Calculated properties

compound	space group	system	theory	remark	result
tetragonal Nb$_{3}$Ru$_{4}$Cu	I4/mmm	neutral Nb vacancy (VNb) (8-fold site), 32-atom cell	r2SCAN+D3(BJ)	-	density of states within about 0.4 eV of the Fermi level 0.507 states/eV per atom
tetragonal Mn$_{2}$AgSnSe$_{4}$	I$\bar{4}$2m	-	PBEsol+DMFT	-	largest lasting moment of a d shell in the paramagnet 4.264 μB; largest instantaneous moment of a d shell 4.328 μB
rhombohedral Sc$_{2}$AuAl$_{3}$	R$\bar{3}$m	Ag incorporated on the Au sublattice (AgAu), 1 in 8	PBEsol	-	density of states within about 0.4 eV of the Fermi level 0.715 states/eV per atom
tetragonal Sc$_{2}$Pt$_{3}$CuSi$_{4}$	P$\bar{4}$m2	neutral Sc on the Pt site (ScPt) (5-fold site), 40-atom cell	LDA	-	density of states within about 0.4 eV of the Fermi level 0.449 states/eV per atom
rhombohedral Ba$_{4}$HfO$_{6}$	R$\bar{3}$c	La incorporated on the Ba sublattice (LaBa) (6-fold site), 1 in 16	PBEsol	-	largest spin moment on one atom 0.036 μB
orthorhombic ordered CuFeCoSn$_{0.5}$Ge$_{1.5}$	Pmm2	-	PBEsol	-	energy of formation -0.15 eV/atom
trigonal Ba$_{3}$CaFe$_{2}$O$_{9}$	P$\bar{3}$m1	-	HSE06	-	computed widest gap near the Fermi level 1.917 eV; computed gap between filled and empty levels 1.917 eV; largest spin moment on one atom 2.736 μB
Hf5Zn3	P4/mmm	(110) surface, 9.0 Å film	PBEsol	-	density of states within about 0.2 eV of the Fermi level 0.971 states/eV per atom
(11$\bar{2}$0)-oriented hexagonal SrPdTe surface	P$\bar{6}$m2	4.6 Å film	r2SCAN	-	mean distance to the nearest neighbour 2.723 Å; distance between the film's outermost nuclei 2.951 Å; shortest distance between two atoms 2.610 Å
hexagonal Na$_{3}$Ca$_{3}$AlP$_{4}$	P6$_{3}$mc	Sb incorporated on the P sublattice (SbP) (4-fold site), 1 in 16	RS-DDH	-	computed widest gap near the Fermi level 1.904 eV; computed gap between filled and empty levels 1.904 eV
orthorhombic ordered MgS$_{0.2}$Te$_{0.8}$	Imm2	-	GW (G₀W₀@r2SCAN)	-	computed band gap 3.51 eV
orthorhombic Sr$_{3}$Mg$_{4}$Au$_{4}$	Immm	Ni incorporated on the Au sublattice (NiAu) (9-fold site), 1 in 12	r2SCAN+SOC	-	density of states within about 0.4 eV of the Fermi level 0.461 states/eV per atom
(100)-oriented orthorhombic Co$_{3}$Ga$_{2}$Ge$_{2}$ surface	Immm	7.8 Å film	PBEsol	-	surface energy 1.38 J/m2
monoclinic Pb$_{2}$CdSnSe$_{4}$	P2/m	neutral Se on the Cd site (SeCd), 32-atom cell	r2SCAN	-	mean outward shift of the defect site's first shell of neighbours 0.141 Å; largest shift of a host atom 0.407 Å
tetragonal ZrGaAl$_{2}$	I4/mmm	-	r2SCAN+SOC	-	density of states within about 0.4 eV of the Fermi level 0.304 states/eV per atom
tetragonal TiTaN	P4/nmm	-	SCAN+rVV10	-	density of states within about 0.4 eV of the Fermi level 0.467 states/eV per atom
fluorite-type PtSn2	Fm-3m	Co substituting for Pt, 1 in 8	PBEsol	-	substitution energy 1.01 eV
orthorhombic LiAg$_{4}$Cu	Amm2	-	LDA	-	density of states within about 0.4 eV of the Fermi level 0.290 states/eV per atom
Ca2RhPt3	R-3m	neutral H interstitial, 24-atom cell	HSE06	-	density of states within about 0.4 eV of the Fermi level 0.419 states/eV per atom
trigonal SrMgAu$_{2}$Ge$_{2}$	P$\bar{3}$m1	-	PET-MAD-S 1.6 (machine-learned potential)	-	lowest optical phonon at the zone centre (negative if imaginary) 38.34 cm⁻¹
K2PbGe2Se4	C2/m	-	MACE-MPA-0 (machine-learned potential)	-	energy of formation -0.66 eV/atom
γ-Nb$_{4}$N$_{3}$	I4/mmm	Li incorporated on the Nb sublattice (LiNb) (5-fold site), 1 in 20	r2SCAN	-	density of states within about 0.4 eV of the Fermi level 0.396 states/eV per atom
(010)-oriented orthorhombic YbPd$_{2}$Si surface	Pnma	3.4 Å film	HSE06	doubtful: it includes the strain energy of another functional's geometry	surface energy 1.34 J/m2
(100)-oriented tetragonal SrRhGe$_{3}$ surface	I4mm	6.6 Å film	HISS	-	density of states within about 0.2 eV of the Fermi level 0.349 states/eV per atom